compound & space group & system & functional & remark & result \\
\hline
amorphous InGaZnO4 with 6.9 OH groups/nm² & - & N atom (bonded to 2 C and Si; accepting an H bond from O) of intact adsorbed SiH(NMe2)3, at a coverage of 0.86/nm² & r²SCAN+rVV10 & one small patch, and a learned potential made the glass; the surface is metastable, as it has a lower form; at best metastable, as a reacted form is lower & bond length N-C 1.47 Å; bond length N-Si 1.77 Å; hydrogen-bond length from H to its acceptor (accepted from O) 1.87 Å; height above the adsorbate-free surface's top heavy atom 0.6 Å \\
amorphous Ta2O5 with 4.7 OH groups/nm² & - & N atom (in C6H18N3Ti; bonded to 2 C and Ti; accepting an H bond from O; one of 3 alike) of the adsorbed product of the step O-H* + Ti(NMe2)4 → O-Ti(NMe2)3* + HNMe2, at a coverage of 0.79/nm² & r²SCAN+rVV10 & one small patch, and a learned potential made the glass; the surface is metastable, as it has a lower form; the product may have lower forms & bond length N-C 1.46 Å; bond length N-Ti 1.98 Å; hydrogen-bond length from H to its acceptor (accepted from O) 1.82 Å; height above the adsorbate-free surface's top heavy atom 0.2 Å \\
gaseous 1,2,4-triazole & - & N atom (bonded to C and N), molecule in vacuo & r²SCAN+rVV10 & - & bond length N-C 1.32 Å; bond length N-N 1.35 Å \\
(101) face of alpha-cristobalite SiO2 carrying 4.9 hydroxyls per square nanometre as single silanols & - & N atom (bonded to 2 C and Al) of intact adsorbed Al(NMe2)3, at a coverage of 0.61/nm² & r²SCAN+rVV10 & at best metastable, as a reacted form is lower & bond length N-C 1.45 Å; bond length N-Al 1.81 Å; height above the adsorbate-free surface's top heavy atom 2.8 Å \\
bare Ir(111) slab & - & N atom (bonded to 3 C, and to Ir of the surface) of intact adsorbed NMe3, at a coverage of 0.98/nm² & r²SCAN+rVV10 & - & bond length N-C 1.48 Å; bond length N-Ir (to the surface) 2.25 Å; height above the adsorbate-free surface's top heavy atom 2.4 Å \\
(0001)-oriented α-Al2O3 with its surface hydroxylated to 15.3 bridging OH per nm² & - & N atom (in C6H16HfN2; bonded to 2 C and Hf; accepting an H bond from O; one of 2 alike) of the adsorbed product of the step O-H* + O-Hf(NEtMe)3* → (O)2Hf(NEtMe)2* + HNEtMe (earlier: Hf(NEtMe)4 binds at O-H and loses NEtMe as HNEtMe), at a coverage of 0.73/nm² & r²SCAN+rVV10 & the product may have lower forms & bond length N-C 1.45 Å; bond length N-Hf 2.11 Å; hydrogen-bond length from H to its acceptor (accepted from O) 1.96 Å; height above the adsorbate-free surface's top heavy atom 2.5 Å \\
gaseous (tert-butylimido)tris(diethylamido)niobium (Nb(NtBu)(NEt2)3) & - & N atom (bonded to 2 C and Nb; one of 3 alike), molecule in vacuo & r²SCAN+rVV10 & - & bond length N-C 1.46 Å; bond length N-Nb 2.01 Å \\
NH2- and NH-covered beta-phase Si3N4(0001) (6.0 and 6.0 per nm², respectively) & - & N atom (in C3H12HfN3; bonded to 2 C and Hf) of the adsorbed product of the step N-Hf(NH2)(NEtMe)2* + NH3 → N-Hf(NH2)2(NEtMe)* + HNEtMe (earlier: Hf(NEtMe)4 binds at N-H and loses NEtMe as HNEtMe, then NH3 replaces the grafted group's NEtMe with NH2, releasing HNEtMe), at a coverage of 0.67/nm² & r²SCAN+rVV10 & the product may have lower forms & bond length N-C 1.45 Å; bond length N-Hf 2.06 Å; height above the adsorbate-free surface's top heavy atom 2.4 Å \\
HfO2(-111) (monoclinic, hydroxylated, 2.3 terminal OH nm⁻² + 2.3 bridging OH nm⁻²) & - & N atom (in C3H8HfN; bonded to 2 C and Hf) of the adsorbed product of the step O-H* + (O)2Hf(NEtMe)2* → (O)3Hf(NEtMe)* + HNEtMe (earlier: Hf(NEtMe)4 binds at O-H and loses NEtMe as HNEtMe, then the grafted group loses NEtMe as HNEtMe to another O-H), at a coverage of 0.76/nm² & r²SCAN+rVV10 & the product may have lower forms & bond length N-C 1.45 Å; bond length N-Hf 2.04 Å; height above the adsorbate-free surface's top heavy atom 2.5 Å \\
clean cubic TaN(100) in a distorted geometry & - & N atom (bonded to 2 C and Si, and to Ta of the surface; one of 2 alike) of intact adsorbed SiMe2(NMe2)2, at a coverage of 0.65/nm² & r²SCAN+rVV10 & the thin slab distorts; the surface is metastable, as it has a lower form; partly dissociated, with a bond stretched by over 18% & bond length N-C 1.47 Å; bond length N-Si 2.06 Å; bond length N-Ta (to the surface) 2.29 Å; height above the adsorbate-free surface's top heavy atom 1.8 Å \\
bare W(110) slab & - & N atom (bonded to 2 C and Hf, and to W of the surface; one of 3 alike) of intact adsorbed Hf(NMe2)4, at a coverage of 0.88/nm² & r²SCAN+rVV10 & at best metastable, as a reacted form is lower & bond length N-C 1.47 Å; bond length N-Hf 2.15 Å; bond length N-W (to the surface) 2.31 Å; height above the adsorbate-free surface's top heavy atom 2.4 Å \\
Ru(0001) slab with an ordered (2×2) overlayer of O adatoms in threefold hcp positions (¼ monolayer) & - & N atom (in C2H6N; bonded to 2 C, and to Ru of the surface) of reacted Sn(NMe2)4 (split into C6H18N3Sn (on Ru) and C2H6N (on Ru)), at a coverage of 0.99/nm² & r²SCAN+rVV10 & other products may be lower & bond length N-C 1.45 Å; bond length N-Ru (to the surface) 1.95 Å; height above the adsorbate-free surface's top heavy atom 0.9 Å \\
clean NiAl(110) & - & N atom (bonded to 2 C and Si) of intact adsorbed SiH(NMe2)3, at a coverage of 1.08/nm² & r²SCAN+rVV10 & at best metastable, as a reacted form is lower & bond length N-C 1.45 Å; bond length N-Si 1.71 Å; height above the adsorbate-free surface's top heavy atom 4.8 Å \\
hydroxyl-terminated wurtzite ZnO(0001) with bridging OH at a surface density of 5.6 nm⁻² & - & N atom (in C6H18N3Zr; bonded to 2 C and Zr, and to Zn of the surface; one of 2 alike) of the adsorbed product of the step O-H* + Zr(NMe2)4 → O-Zr(NMe2)3* + HNMe2, at a coverage of 0.92/nm² & r²SCAN+rVV10 & the slab has an unscreened polarization field; the product may have lower forms & bond length N-C 1.47 Å; bond length N-Zr 2.35 Å; bond length N-Zn (to the surface) 2.16 Å; height above the adsorbate-free surface's top heavy atom 1.2 Å \\
(100)-oriented Si0.5Ge0.5 with a bare surface (tilted dimers, p(2×2) superstructure) & - & N atom (in C2H6N; bonded to 2 C, and to Si of the surface) of reacted SiMe2(NMe2)2 (split into C4H12NSi (on Ge and Si) and C2H6N (on Si)), at a coverage of 0.82/nm² & r²SCAN+rVV10 & one random arrangement of the alloy; other products may be lower & bond length N-C 1.45 Å; bond length N-Si (to the surface) 1.74 Å; height above the adsorbate-free surface's top heavy atom 1.2 Å \\
Mo(110) with half a monolayer of O adsorbed at three-fold hollows in a (2×1) pattern & - & N atom (in C9H17N2Zr; bonded to 2 C and Zr, and to Mo of the surface) of reacted ZrCp(NMe2)3 (split into C9H17N2Zr (on Mo and O) and C2H6N (on Mo)), at a coverage of 0.89/nm² & r²SCAN+rVV10 & other products may be lower & bond length N-C 1.48 Å; bond length N-Zr 2.23 Å; bond length N-Mo (to the surface) 2.45 Å; height above the adsorbate-free surface's top heavy atom 1.5 Å \\
bare CoSi2(111), ending in a Si-Co-Si trilayer & - & N atom (in C2H6N; bonded to 2 C, and to Si of the surface) of reacted Sn(NMe2)4 (split into C6H18N3Sn (on Co and Si) and C2H6N (on Si)), coverage 0.91 per nm² & r²SCAN+rVV10 & other products may be lower & bond length N-C 1.45 Å; bond length N-Si (to the surface) 1.75 Å; height above the adsorbate-free surface's top heavy atom 1.8 Å \\
gaseous (dimethylamino)silane (SiH3(NMe2)) & - & N atom (bonded to 2 C and Si), molecule in vacuo & r²SCAN+rVV10 & - & bond length N-C 1.45 Å; bond length N-Si 1.72 Å \\
bare Cu(111) slab & - & N atom (in C3H11AlN; bonded to 3 C and Al) of reacted AlH3(NMe3) (split into C3H11AlN (on Cu) and H (on Cu)), at a coverage of 1.14/nm² & r²SCAN+rVV10 & other products may be lower & bond length N-C 1.48 Å; bond length N-Al 2.07 Å; height above the adsorbate-free surface's top heavy atom 3.6 Å \\
gaseous triethylamine (NEt3) & - & N atom (bonded to 3 C), molecule in vacuo & r²SCAN+rVV10 & - & bond length N-C 1.46 Å \\
gaseous (cyclopentadienyl)tris(dimethylamido)zirconium (ZrCp(NMe2)3) & - & N atom (bonded to 2 C and Zr; one of 3 alike), molecule in vacuo & r²SCAN+rVV10 & - & bond length N-C 1.45 Å; bond length N-Zr 2.06 Å \\
4H-SiC & P63mc & interstitial N, 4H polytype, charge 0, Cs symmetry & PBEsol at r²SCAN's lattice & - & bond length N-C (at the defect) 1.374 Å \\
clean RuAl(110) & - & N atom (bonded to 2 C and Al) of intact adsorbed Al(NMe2)3, at a coverage of 1.00/nm² & r²SCAN+rVV10 & - & bond length N-C 1.43 Å; bond length N-Al 1.90 Å; height above the adsorbate-free surface's top heavy atom 3.1 Å \\
bare, unpassivated (001) surface of the C54 polymorph of TiSi2 & - & N atom (bonded to 2 C and Hf, and to Ti of the surface; one of 2 alike) of intact adsorbed HfCp(NMe2)3, at a coverage of 0.64/nm² & r²SCAN+rVV10 & the thin slab distorts; the surface is metastable, as it has a lower form; partly dissociated, with a bond stretched by over 18% & bond length N-C 1.48 Å; bond length N-Hf 2.28 Å; bond length N-Ti (to the surface) 2.19 Å; height above the adsorbate-free surface's top heavy atom 2.3 Å \\